Simulation summary

When MgZn2As2 (#164) is calculated with DFT-r2SCAN, the magnetization M is 0.0 μ_B/atom.

When Mn3Fe3Ge2 (P-6m2) is calculated with DFT-r2SCAN, the magnetization M is 1.3 μ_B/atom.

We ran HSE06+D3 on cesium sulfide (#164) and found that its magnetization M is 0.0 μ_B/atom.

We ran DFT-HSE06 on AgCu2AsS4 (#121) and found that its magnetization M is 0.0 μ_B/atom.

When K2SnNb3O9 (#156) is calculated with DFT-PBEsol, the magnetization M is 0.0 μ_B/atom.

When SmHgW2O8 (P-1) is calculated with r²SCAN+rVV10 (remark: 4f moments left out), the magnetization M is 0.0 μ_B/atom.

We ran r²SCAN+U on HgNpO4 (Immm) and found that its magnetization M is 0.0 μ_B/atom.

We ran r²SCAN+U on NaNi2O4 (P21/m) (remark: the magnetic order is undecided) and found that its magnetization M is 0.1 μ_B/atom.

When 1T-iridium ditelluride is calculated with r²SCAN+rVV10, the magnetization M is 0.0 μ_B/atom.

When hcp zirconium is calculated with r²SCAN+D4, the magnetization M is 0.0 μ_B/atom.

When La2Y (#194) is calculated with DFT-PBEsol, the magnetization M is 0.0 μ_B/atom.

We ran optB88-vdW on Mo4P3Te2 (#160) and found that its magnetization M is 0.0 μ_B/atom.

We ran DFT-HSE06 on Y3O2NS (#186) and found that its magnetization M is 0.0 μ_B/atom.

When strontium indate (#227) is calculated with DFT-HSE06, the magnetization M is 0.0 μ_B/atom.

When ordered Sn0.5Ge0.5Se0.25S0.75 (#6) is calculated with rev-vdW-DF2, the magnetization M is 0.0 μ_B/atom.

We ran r²SCAN+D4 on Zn2Te3I4 (#164) and found that its magnetization M is 0.0 μ_B/atom.